{"compound": "LaCu3S3", "space_group": "Cmcm", "method": "PBE", "energy of formation [eV per atom]": -0.87}
{"compound": "Na3BaNbO5", "space_group": "C2/m", "method": "r2SCAN+rVV10", "theoretical least direct gap [eV]": 4.08}
{"compound": "Sm2Mg5Ni2Cd", "space_group": "C2/m", "method": "PBEsol", "density [g/cm³]": 5.20, "states at Fermi level [per eV per atom]": 0.54}
{"compound": "BaPb2Cl6", "space_group": "P-3m1", "method": "G₀W₀@r2SCAN (with r2SCAN's spin-orbit coupling added)", "theoretical least direct gap by G0W0 with spin-orbit coupling [eV]": 5.12, "theoretical excess of the least direct gap over the band gap by G0W0 with spin-orbit coupling [eV]": 0.21}
{"compound": "Mn2As", "space_group": "P4/nmm", "system": "double counting: fixed, kelvin: 600", "method": "PBEsol+DMFT at 600 K with a fixed double counting", "magnetic ions' share of the states at the poorer edge of the gap by DMFT, taken as 0 if there is no gap or a wide band sets it [%]": 0.0, "mean lasting moment of the Mn atoms by DMFT [μB]": 3.3}
{"compound": "Hg3AsSeI", "space_group": "P3", "method": "HSE06", "theoretical least direct gap [eV]": 2.40}
{"compound": "Ra2GaNbO6", "space_group": "Fm-3m", "method": "r²SCAN", "net moment [μB per atom]": 0.00}
{"compound": "KScV3O5", "space_group": "P2/m", "method": "r2SCAN+U", "theoretical band gap [eV]": 1.52}
{"compound": "MoFe6Al", "space_group": "P4/mmm", "method": "r²SCAN", "net moment [μB per atom]": 1.73}
{"compound": "CePt2Be2", "space_group": "P-3m1", "method": "PBE", "volume [Å³ per atom]": 17.7}
{"compound": "O3-NaCrO2", "space_group": "R-3m", "method": "HSE06", "volume [Å³ per atom]": 10.1}
{"compound": "B2H5Cl", "space_group": "P2_1/m", "method": "r2SCAN+D4", "density [g/cm³]": 1.11, "energy above competing phases [meV/atom]": -2}
{"compound": "Cs3V2O5F4", "space_group": "P1", "method": "an optimally tuned hybrid (PBE-based, with a spin-orbit correction)", "theoretical excess of the least direct gap over the band gap, by the optimally tuned hybrid [eV]": 0.00}
{"compound": "Sc2Nb3Si4", "space_group": "P2_1/c", "method": "r²SCAN", "energy of formation [eV per atom]": -0.87}
{"compound": "GdBiF6", "space_group": "P2_1/m", "method": "r²SCAN", "theoretical least direct gap [eV]": 5.64}
{"compound": "CsMnO2", "space_group": "I-4", "method": "r2SCAN+U", "net moment [μB per atom]": 1.00}
{"compound": "Rb3PdH3", "space_group": "P4/mbm", "method": "r²SCAN", "density [g/cm³]": 3.60, "energy above competing phases [meV/atom]": 8, "cohesive energy [eV/atom]": 2.18}
{"compound": "Te3O8", "space_group": "C2", "method": "r²SCAN", "energy above competing phases [meV/atom]": 16}
{"compound": "In2PS", "space_group": "P2/m", "method": "r²SCAN", "energy of formation [eV per atom]": -0.46}
{"compound": "La3Bi5O8Te4", "space_group": "Cm", "method": "r2SCAN+D4", "density [g/cm³]": 8.36, "energy above competing phases [meV/atom]": 36}
{"compound": "Li3Fe5O9", "space_group": "P2_1", "method": "r²SCAN", "theoretical least direct gap [eV]": 1.64}
{"compound": "As2S", "space_group": "I212121", "method": "r²SCAN", "density [g/cm³]": 3.90, "energy above competing phases [meV/atom]": 124, "cohesive energy [eV/atom]": 2.89}
{"compound": "MnO(OH)", "space_group": "P2_1", "method": "r²SCAN", "density [g/cm³]": 4.42, "energy above competing phases [meV/atom]": 25, "cohesive energy [eV/atom]": 4.49, "measured": "MnO(OH) (manganite, P21/c): density = 4.3 g/cm³ (specific gravity)"}
{"compound": "BaY2O4", "space_group": "Fd-3m", "method": "r²SCAN", "energy of formation [eV per atom]": -3.56}